Simulation summary

| crystal | symmetry | case | theory | remark | surface energy [J/m2] | experiment |
|---|---|---|---|---|---|---|
| orthorhombic CoGaGe | Pnma, no. 62 | (102) surface, NSP calculation | r²SCAN | - | 0.99 | - |
| monoclinic Sc2Hf3Pt3Cu2Sn5 | C2, no. 5 | (10-1) surface | r²SCAN | - | 1.89 | - |
| tetragonal KRh2As2 | I4/mmm, no. 139 | (001) surface | r²SCAN | - | 0.36 | - |
| tetragonal Cu2MgSiTe4 | I-42m, no. 121 | (001) surface | r2SCAN+rVV10 | may be polar | 1.00 | - |
| hexagonal Mg32TeSe25S6 | P-6m2, no. 187 | (20-21) surface | r²SCAN | - | 0.63 | - |
| rhombohedral bismuth scandate (BiScO3) | R-3, no. 148 | (0001) surface | r²SCAN | - | 0.06 | - |
| tetragonal Th4ZrAgIn2 | I4/mcm, no. 140 | (101) surface | r²SCAN | - | 1.21 | - |
| hexagonal AlHf3N2 | P63/mmc, no. 194 | (10-10) surface | r²SCAN | - | 1.81 | - |
| orthorhombic ZnInAsSe3 | Pmn21, no. 31 | (110) surface | r2SCAN+rVV10 | - | 0.37 | - |
| Ti6Fe7Al16 | Fm-3m | (311) surface | r²SCAN | - | 2.02 | - |
| tetragonal NaLiCa2Lu2Si2O8F4 | I41/acd, no. 142 | (001) surface | r²SCAN | - | 0.98 | - |
| tetragonal BeGaAlSiN4 | I-4, no. 82 | (110) surface | r²SCAN | - | 3.34 | - |
| orthorhombic Sr2Pd2Zn | Immm, no. 71 | (001) surface | r²SCAN | - | 0.63 | - |
| tetragonal lithium gallate (LiGaO2) | I41/amd, no. 141 | (101) surface | r2SCAN+rVV10 | - | 1.13 | - |
| Nb16Sn5C12 | P63/mmc | (0001) surface | r2SCAN+rVV10 | - | 0.40 | - |
| alpha-tin | - | (110) surface | r2SCAN+rVV10 | - | 0.83 | Sn (I41/amd): mean surface energy 0.685 J/m² (at the melting point) |
| tetragonal Ag2GaO4 | I41/amd, no. 141 | (112) surface | r²SCAN | perhaps lowered by a distortion | 0.62 | - |
| monoclinic Cd15Zn16AlPTe31 | Cm, no. 8 | (111) surface | r²SCAN | - | 0.28 | - |
| cubic Ti2IrBe | Fm-3m, no. 225 | (331) surface | r²SCAN | - | 1.92 | - |
| monoclinic Ba9Bi2Te6 | P21/c, no. 14 | (12-1) surface | r2SCAN+rVV10 | may be polar | 0.55 | - |
| hexagonal ScMoGe | P-62m, no. 189 | (30-31) surface | r²SCAN | - | 1.77 | - |
| hexagonal CaLu3CuAu3Si4 | P63/mmc, no. 194 | (10-12) surface | r²SCAN | perhaps lowered by a distortion | 1.31 | - |
| monoclinic Bi12Se19 | P21/m, no. 11 | (001) surface | r2SCAN+rVV10 | - | 0.10 | - |
| orthorhombic TaZnGa2 | Cmmm, no. 65 | (010) surface | r²SCAN | - | 1.41 | - |
| rhombohedral NiZr2N2Se2 | R-3m, no. 166 | (0001) surface | r²SCAN | may be polar | 1.82 | - |
| In3Te2Se | I4/mmm | (110) surface | r2SCAN+rVV10 | - | 0.36 | - |
| YSi | I41/amd | (001) surface | r2SCAN+rVV10 | - | 1.22 | - |
| Cs4CdSb4As10 | C2 | (010) surface | r2SCAN+rVV10 | - | 0.16 | - |
| rhombohedral TlFe(CO3)(SeO3) | R3, no. 146 | (2-1-16) surface | r2SCAN+U+rVV10 | - | 0.53 | - |
| monoclinic La2AlIrO6 | P21/c, no. 14 | (112) surface | PBEsol | - | 1.48 | - |
| Y2PtSi6 | Cmce | (001) surface | r²SCAN | - | 1.63 | - |
| orthorhombic K2As3 | Fddd, no. 70 | (113) surface | r²SCAN | - | 0.24 | - |